First-principles data

CsAuHgTe2 (space group Cmme, no. 67) by DFT (PBEsol) -> calculated band gap Eg 0.7 eV
Mg3Hf2TiIr3Al3 (space group Imm2, no. 44) by DD-PBE0 -> calculated band gap Eg 1.3 eV
ZrFe3Co2 (space group Imm2, no. 44) by DFT-LDA -> net magnetic moment μ 1.2 μB per atom
LaSeCl (space group F-43m) by DFT (PBEsol) -> calculated lowest direct bandgap 3.283 eV
SnPtS2Te2 (space group P3m1, no. 156) by rev-vdW-DF2 -> cell volume per atom 25 Å3/atom
Ge3C (space group R-3m, no. 166) by DFT (PBEsol) -> lowest optical phonon frequency at Γ (imaginary shown as negative) 49.41 cm^-1
SrCaPt2Ge6 (space group Amm2, no. 38) by PET-OMat-S (machine-learned potential) -> lowest optical phonon frequency at Γ (imaginary shown as negative) 67.46 cm^-1
AgZnAsO4 (space group I-4) by HLE16 (remark: doubtful) -> hole effective mass (harmonic mean over directions) 2.423 m0
GeSiCSn (space group P3m1, no. 156), at 10 GPa by DFT (r2SCAN) -> mean density of states in a window of roughly ±0.2 eV centred on EF 0.026 states/eV per atom
Cs2Cd2F4BrCl (space group I4mm) by r²SCAN+D4 (remark: without LO-TO splitting) -> highest optical phonon frequency at Γ 422 cm^-1
BaCaCdSe3 (space group Cmcm, no. 63), on the lattice of BaCaCdS3 by hybrid DFT (HSE06) -> calculated lowest direct bandgap 2.939 eV
Zn3HgS3Te (space group Pmm2, no. 25) by Stillinger-Weber (force field) -> cell volume per atom 23 Å3/atom
ZrTiBSe (space group R3m) by DFT-LDA -> E_form -1.1 eV per atom
Ti6MoWCo4 (space group I4/mmm, no. 139) by hybrid DFT (HSE06) -> cell volume per atom 14 Å3/atom
Pd2AuIn4 (space group C2/m, no. 12) by hybrid DFT (HSE06) -> mean density of states in a window of roughly ±0.2 eV centred on EF 0.344 states/eV per atom
CsAgBr2 (space group R-3m, no. 166), on the lattice of RbAgBr2 by hybrid DFT (HSE06) -> calculated lowest direct bandgap 3.833 eV
HfNbInC (space group P-3m1, no. 164) by hybrid DFT (HSE06) -> mean density of states in a window of roughly ±0.2 eV centred on EF 0.194 states/eV per atom
Ca3SSe2 (space group P-3m1), at 0.5 GPa by hybrid DFT (HSE06) -> calculated band gap Eg 3.0 eV
rocksalt zinc telluride (space group Fm-3m, no. 225) by DFT (r2SCAN) -> theoretical density 6.815 g/cm^3, mean NN distance 2.865 angstrom, a-axis length 5.730 angstrom, minimum Zn–neighbor distance d_min 2.865 angstrom; vs experimental value: ZnTe (sphalerite, F-43m): density = 5.668 g/cm³
LaScPt2Zn (space group I-4m2, no. 119) by DFT-LDA (remark: doubtful: it includes the strain energy of another functional's geometry) -> E_form -0.9 eV per atom
Pb2Cd2S3Te (space group Pm), +1.5% uniaxial strain along [010] by DFT (r2SCAN) -> calculated band gap Eg 1.3 eV
pyrite-type GeN2, +0.5% biaxial strain in the (001) plane by hybrid DFT (HSE06) -> calculated lowest direct bandgap 4.261 eV
TlAlPAs (space group R3m) by hybrid DFT (HSE06) -> calculated band gap Eg 0.7 eV
In4NP3 (space group P3m1, no. 156) by HSEsol -> cell volume per atom 22 Å3/atom
platinum monoboride (space group Cmcm, no. 63) by DFT (r2SCAN) -> mean density of states in a window of roughly ±0.2 eV centred on EF 0.336 states/eV per atom, Fermi-surface average of vF 5.905 10⁵ m/s
K2CaI2Br2 (space group Cm, no. 8) by DFT (r2SCAN) (remark: doubtful) -> hole effective mass (harmonic mean over directions) 1.647 m0
RbMgAsBr3Cl3 (space group P1, no. 1) by sX-LDA (remark: doubtful) -> hole effective mass (harmonic mean over directions) 4.059 m0
lanthanum lutetium oxide (space group P-6m2, no. 187) by r²SCAN+D3(BJ) -> low-frequency dielectric constant 13; vs experimental value: LaLuO3 (perovskite, Pnma): static permittivity = 22 (single crystal)
MoZr3Nb2N6 (space group P-6m2) by DFT (r2SCAN) -> E_form -1.4 eV per atom
NbOCl2Br (space group C2/m, no. 12) by DFT (r2SCAN) -> calculated band gap Eg 2.5 eV
CdSn2As2 (space group R-3m, no. 166) by DFT-LDA -> cell volume per atom 23 Å3/atom
Ti2WSi6 (space group C222, no. 21) by rVV10 (remark: doubtful: it includes the strain energy of another functional's geometry) -> E_form -0.4 eV per atom